Relaxed structures from a DFT study of B on C's site next to B on Si's site in SiC (F-43m); 3C polytype

They can include metastable forms, forms that only their symmetry keeps from distorting, and reference structures, such as a clean host or a free molecule. Many lattices were held, and may come from another functional. Learned potentials proposed many of the starting structures, and made any amorphous part.

A supercell with the defect (2 B, 107 C and 107 Si atoms, charge +1, net moment 1 μB), relaxed in HSE06:
216
Lattice="0 13.0701 0 -13.0701 0 0 0 0 13.0701" pbc="T T T"
Si -8.715 0.001 0
Si -10.891 2.179 -0.001
Si -2.176 2.175 0.004
Si -13.068 4.356 0
Si -4.359 4.358 0.004
Si -6.537 6.537 0.006
Si -8.717 8.716 0.004
Si -10.893 10.891 0.001
Si -4.358 13.065 0.002
Si 0.001 13.068 0
C -11.98 1.09 1.088
C -7.625 1.093 1.086
C -3.268 1.088 1.088
C -9.801 3.27 1.087
C -5.447 3.268 1.09
C -1.088 3.268 1.088
C -11.975 5.448 1.083
C -7.625 5.446 1.091
C -3.269 5.447 1.089
C -9.802 7.624 1.09
C -5.447 7.625 1.09
C -1.092 7.624 1.082
C -11.98 9.801 1.089
C -7.626 9.802 1.09
C -3.269 9.801 1.083
C -9.802 11.981 1.09
C -5.448 11.977 1.084
C -1.089 11.98 1.087
Si -2.177 0 2.177
Si -8.716 2.176 2.174
Si -4.357 2.178 2.176
Si 0 2.178 2.178
Si -10.892 4.355 2.176
Si -6.535 4.358 2.178
Si -2.176 4.359 2.175
Si -13.064 6.538 2.172
Si -8.712 6.537 2.18
Si -4.355 6.539 2.177
Si -10.889 8.713 2.18
Si -6.535 8.715 2.179
Si -2.176 8.717 2.171
Si -13.068 10.891 2.177
Si -8.714 10.889 2.181
Si -4.356 10.895 2.171
Si -10.892 13.068 2.178
Si -6.538 13.065 2.173
C -9.802 1.09 3.268
C -5.444 1.085 3.264
C -1.088 1.09 3.266
C -11.98 3.268 3.266
C -7.625 3.268 3.269
C -3.267 3.268 3.267
C -9.803 5.449 3.268
C -5.445 5.448 3.27
C -1.08 5.447 3.258
C -11.974 7.624 3.27
C -7.623 7.624 3.27
C -3.265 7.631 3.262
C -9.798 9.799 3.272
C -5.447 9.814 3.257
C -1.086 9.803 3.264
C -11.979 11.98 3.267
C -7.625 11.976 3.271
C -3.266 11.981 3.263
Si -6.545 2.161 4.344
Si -8.727 4.348 4.349
Si -4.352 4.364 4.35
Si -2.16 6.547 4.338
Si -4.352 8.74 4.336
Si -13.069 0 4.356
Si -10.896 2.175 4.355
Si -2.177 2.178 4.355
Si -13.068 4.359 4.355
Si -10.884 6.536 4.368
Si -6.527 6.54 4.357
Si -13.064 8.717 4.354
Si -8.708 8.708 4.367
Si -10.889 10.889 4.357
Si -6.535 10.883 4.364
Si -2.173 10.896 4.352
Si -8.717 13.064 4.355
Si -4.356 13.065 4.354
C -11.98 1.088 5.446
C -7.627 1.087 5.448
C -3.266 1.085 5.444
C -9.805 3.266 5.449
C -5.437 3.257 5.44
C -1.089 3.268 5.445
C -11.981 5.447 5.447
C -3.244 5.449 5.422
C -7.633 5.452 5.446
C -1.084 7.631 5.443
C -5.445 7.666 5.416
C -11.975 9.801 5.447
C -3.263 9.812 5.441
C -9.801 11.977 5.448
C -5.447 11.98 5.446
C -1.085 11.981 5.444
C -9.782 7.619 5.468
C -7.62 9.785 5.466
Si -13.068 2.178 6.535
Si -8.737 2.156 6.536
Si -4.356 2.159 6.535
Si -6.627 4.265 6.493
Si -10.896 4.358 6.537
Si -2.172 4.364 6.531
Si 0.001 6.539 6.534
Si -4.292 6.636 6.469
Si -10.888 8.71 6.538
Si -2.159 8.739 6.53
Si -13.063 10.895 6.534
Si -8.71 10.887 6.538
Si -4.355 10.893 6.534
Si -10.895 13.065 6.535
Si -6.537 13.064 6.536
Si -2.175 13.065 6.534
Si -8.695 6.529 6.581
Si -6.524 8.696 6.572
B -5.322 5.375 7.501
C -9.812 1.08 7.629
C -5.448 1.086 7.627
C -1.086 1.085 7.623
C -7.655 3.24 7.637
C -11.982 3.268 7.626
C -3.262 3.257 7.616
C -9.81 5.446 7.627
C -1.092 5.448 7.624
C -11.982 7.625 7.626
C -3.239 7.666 7.623
C -9.792 9.791 7.626
C -5.447 9.811 7.625
C -1.079 9.814 7.625
C -11.976 11.977 7.626
C -7.627 11.98 7.627
C -3.268 11.98 7.625
C -7.541 7.543 7.724
Si -10.886 2.187 8.715
Si -6.542 2.16 8.72
Si -2.165 2.161 8.724
Si -8.699 4.395 8.711
Si 0 4.358 8.713
Si -10.897 6.536 8.715
Si -2.179 6.54 8.705
Si -8.71 8.71 8.732
Si -4.394 8.696 8.703
Si -0.001 8.715 8.713
Si -10.888 10.886 8.719
Si -6.537 10.895 8.715
Si -2.186 10.883 8.713
Si -13.066 13.065 8.716
Si -8.718 13.066 8.717
Si -4.357 13.064 8.716
Si -4.315 4.265 8.805
B -6.792 6.782 8.97
C -7.548 5.544 9.726
C -5.546 7.543 9.719
C -11.978 1.093 9.803
C -7.629 1.084 9.807
C -3.27 1.087 9.806
C -5.458 3.239 9.834
C -9.786 3.287 9.801
C -1.091 3.268 9.803
C -11.983 5.447 9.803
C -3.268 5.452 9.812
C -9.807 7.626 9.806
C -1.092 7.624 9.801
C -11.982 9.801 9.804
C -7.628 9.807 9.806
C -3.288 9.785 9.798
C -9.805 11.979 9.805
C -5.448 11.98 9.805
C -1.093 11.976 9.803
Si -10.891 0.001 10.893
Si -13.066 2.176 10.894
Si -8.712 2.186 10.89
Si -4.358 2.156 10.916
Si -2.171 4.348 10.905
Si -10.889 4.359 10.889
Si -6.533 4.394 10.878
Si -4.403 6.529 10.873
Si -0.001 6.537 10.89
Si -8.713 6.551 10.891
Si -10.897 8.715 10.895
Si -6.554 8.71 10.888
Si -2.189 8.709 10.886
Si -8.718 10.894 10.896
Si -4.36 10.887 10.888
Si -0.002 10.889 10.892
Si -6.538 13.066 10.896
Si -2.177 13.064 10.895
C -9.801 1.093 11.979
C -5.451 1.08 11.99
C -1.09 1.089 11.98
C -11.979 3.27 11.979
C -7.623 3.287 11.964
C -3.27 3.265 11.983
C -9.793 5.447 11.971
C -5.449 5.446 11.988
C -1.09 5.449 11.981
C -11.981 7.624 11.98
C -7.628 7.626 11.985
C -3.29 7.619 11.96
C -9.804 9.801 11.982
C -5.448 9.792 11.97
C -1.094 9.799 11.976
C -11.982 11.981 11.98
C -7.627 11.979 11.983
C -3.27 11.977 11.979
Si -6.537 2.186 13.065
Si -8.711 4.359 13.067
Si -10.887 6.539 13.065
Si -2.189 6.536 13.062
Si -4.36 8.71 13.066
Si -0.002 8.712 13.067
Si -6.54 10.887 13.067
Si -2.179 10.889 13.067
